First-principles data

Crystal & Symmetry & System & Theory & Remark & Result \\
\hline
C38-type MnAlGe & - & P = 5 GPa & HSE & doubtful & wavenumber of the lowest-lying optical phonon at the Brillouin zone centre (negative if imaginary) 119.2 cm-1 \\
Ti3TaIn2 & P4/mmm & at 2.5 GPa & SCAN+rVV10 & - & DOS within ~0.2 eV of EF 0.618 states/eV per atom \\
InHgBi2As2 & Pm & - & LDA & - & cell volume per atom 25.6 Å³/atom \\
LiAl2BiO6 & R3 & - & MACE-MPA-0+D3(BJ) (machine-learned potential) & - & cell volume per atom 10.1 Å³/atom \\
cubic MgZn3Se4 & P-43m & - & MACE-MPA-0+D3(BJ) (machine-learned potential) & - & isotropic aggregate VP 4.401 km/s; polycrystalline shear wave velocity 2.219 km/s; Debye temperature from elastic constants 258.2 K \\
monoclinic GeSi7 & Cm & under biaxial strain of -0.8% in the (001) plane & GFN1-xTB (tight binding) & - & wavenumber of the lowest-lying optical phonon at the Brillouin zone centre (negative if imaginary) 79.57 cm-1 \\
Cs2Be2Br3Cl3 & P1 & - & AM05 & doubtful: it includes the strain energy of another functional's geometry & enthalpy of mixing ΔH_mix from the C2/m end members CsBeCl3 and CsBeBr3 -5.084 meV/atom \\
monoclinic Tl3In2I5 & C2/m & - & r2SCAN+SOC & - & theoretical minimum vertical band gap 1.789 eV \\
cubic CaZn3Se4 & P-43m & - & LDA & - & E_form -0.83 eV/atom \\
tetragonal BaIrGe & P4/nmm & - & HSE & - & E_form -0.70 eV/atom \\
ZrAl3-type Pd3In & I4/mmm & under biaxial strain of +2% in the (100) plane & MS2 & doubtful: the average over energy may be far from the value at the Fermi level itself, and can even change the other way & DOS within ~0.2 eV of EF 0.489 states/eV per atom \\
trigonal Zn2SeTe & P3m1 & - & HSE & - & electron band mass 0.14 mₑ \\
tetragonal BaPtSn2Si & I4mm & - & HSE & - & wavenumber of the lowest-lying optical phonon at the Brillouin zone centre (negative if imaginary) 89.35 cm-1 \\
monoclinic Ca3Cd2As4 & C2/m & - & HSE & - & theoretical bandgap energy 0.00 eV \\
tetragonal ScZr2Si & I-4m2 & - & LDA & - & cell volume per atom 18.6 Å³/atom \\
SiC & Amm2 & - & LDA & - & wavenumber of the lowest-lying optical phonon at the Brillouin zone centre (negative if imaginary) 113.6 cm-1 \\